With r²SCAN+rVV10, we obtain for potassium holmium bismuth sulfide (K₂HoBiS₄) (space group #10) (remark: 4f levels left out) an energy above the hull (EAH) of 0.0 meV/atom, a ρ_calc of 4.64 g/cm³ and a formation energy E_f calculated with spin–orbit coupling (SOC) of -1.541 eV per atom. Calculations on PuNb2O8 (space group C2/m) with HSE06 yield a computed Eg of 3.21 eV. With HSE06, we obtain for NaBa₃Nd₃Si₆O₂₀ (space group #40) (remark: 4f levels left out) a computed smallest direct gap of 6.40 eV. With r²SCAN, we obtain for Ni4IrCu3 (space group P2/c) a magnetization of 0.39 T and a degree of spin polarisation at the Fermi energy of -55 %. With r²SCAN, we obtain for Hf₆MoZn₅ intermetallic (space group #65) a spectral reflectance R(λ) at 450 nm of 53 %, a spectral reflectance R(λ) at 550 nm of 54 %, a spectral reflectance R(λ) at 633 nm of 53 % and a spectral reflectance R(λ) at 650 nm of 53 %. Calculations on copper antimony disulfide (space group #62) with r²SCAN+rVV10 yield a copper 3d occupation number per atom of 9.7, a centre of gravity of the occupied Cu 3d states with respect to the top of the valence band of -2.07 eV, an antimony 5s occupation number per atom of 1.9, a centre of gravity of the occupied Sb 5s states with respect to the top of the valence band of -8.67 eV, an antimony 5p occupation number per atom of 2.3 and a sulfur 3p occupation number per atom of 4.7. Calculations on yttrium boride (YB) (space group #62) with r²SCAN yield a logarithmic derivative of the magnetic moment with respect to volume of -0.24 and a bulk modulus (K) of 83.5 GPa. With r²SCAN, we obtain for LaPd2Sb2 (space group P4/nmm) a first-neighbor distance r(Pd–Sb) of 2.61 Å and a first-neighbor distance r(La–Pd) of 3.45 Å. Calculations on strontium promethium silver sulfide (SrPmAgS₃) (space group #11) with r²SCAN yield an energy spacing of the two uppermost valence bands of 0.27 eV. With r²SCAN, we obtain for strontium magnesium fluoride (space group #14) an average Bader volume per Sr atom of 16.6 Å3, an average Bader volume per Mg atom of 4.5 Å3 and an average Bader volume per F atom of 14.9 Å3. With r²SCAN, we obtain for barium copper silicide (BaCu₅Si₂) (space group #71) a spectral reflectance R(λ) at 450 nm of 41 %, a spectral reflectance R(λ) at 550 nm of 42 %, a spectral reflectance R(λ) at 633 nm of 46 % and a spectral reflectance R(λ) at 650 nm of 47 %. Calculations on C₁₀H₁₀O₄S₂ (space group #2) with r²SCAN+rVV10 yield an E_form of -0.35 eV per atom. Calculations on Ti₄Zn₂CN (space group #164) with r²SCAN (remark: metallic, and in good metals electrons carry most of the heat) yield a B/G ratio of 1.60, a longitudinal acoustic velocity of 6.95 km/s, a transverse sound velocity of 4.06 km/s, a mean sound velocity vm of 4.50 km/s, a Debye temperature of 565 K and an amorphous limit of the lattice thermal conductivity of 1.5 W/mK. Calculations on lanthanum neodymium aluminum oxide (LaNd₃Al₄O₁₂) (space group #155) with r²SCAN yield an electron effective mass of 0.87 m_0. With r²SCAN+rVV10, we obtain for rubidium indium neptunium chloride (RbInNpCl₆) (space group #102) a magnitude of the spin contribution to the neptunium magnetic moment in the presence of SOC of 2.73 Bohr magnetons and a net spin magnetisation including spin-orbit coupling of 2.87 μB per formula unit. Calculations on calcium tantalum tungsten oxide (CaTaWO₆) (space group #102) with r²SCAN+U yield a Curie point temperature of 16 K, a mean-field transition temperature TMF of 20 K, a Curie-Weiss temperature θCW of 20 K, a total magnon bandwidth W_mag of 15 meV, a spin wave stiffness D of 56 meV Å² and an exchange constant A of 0.20 pJ/m. Calculations on CsK(SH)₂ (space group #6) with r²SCAN+rVV10 yield a magnitude of e²qQ/h at the K site of 0.638 MHz and a highest K NQR frequency of 0.334 MHz. Calculations on LiPbF3 (space group R3c) with r²SCAN yield an average Bader volume per Li atom of 2.7 Å3, an average Bader volume per Pb atom of 19.9 Å3 and an average Bader volume per F atom of 12.9 Å3. Calculations on MnPt₅Sn intermetallic (space group #123) with r²SCAN yield an average Bader volume per Mn atom of 9.6 Å3, an average Bader volume per Pt atom of 18.5 Å3 and an average Bader volume per Sn atom of 15.9 Å3. Calculations on Hf₄GeC₃ (space group #194) with r²SCAN yield a lightness in the CIE L*a*b* color space of 75, a CIELAB red-green coordinate a* of 1, a yellowness (b*) of 2 and a C*ab of 3. Calculations on TlMn(SeO₄)₂ (space group #12) with r²SCAN yield a magnitude of the spin contribution to the manganese magnetic moment in the presence of SOC of 3.31 Bohr magnetons. Calculations on RbPb₂IO₆ (space group #14) with r²SCAN yield a mean atomic volume of 16.8 A^3/atom. Calculations on LaSnSb (space group Cmcm) with r²SCAN+rVV10 yield an imaginary part of the interband dielectric function at 3 eV of 12 and an imaginary part of the interband dielectric function at 5 eV of 6.9. Calculations on lithium strontium titanium oxide (Li₂SrTiO₄) (space group #152) with r²SCAN yield an electric field gradient (EFG) Vzz at lithium nuclei of -0.145 ×10²¹ V/m², a Li quadrupolar asymmetry parameter ηQ of 0.44, a magnitude of e²qQ/h at the Li site of 0.140 MHz, a highest Li NQR frequency of 0.072 MHz, an electric field gradient (EFG) Vzz at strontium nuclei of 6.41 ×10²¹ V/m² and a Sr quadrupolar asymmetry parameter ηQ of 0.71.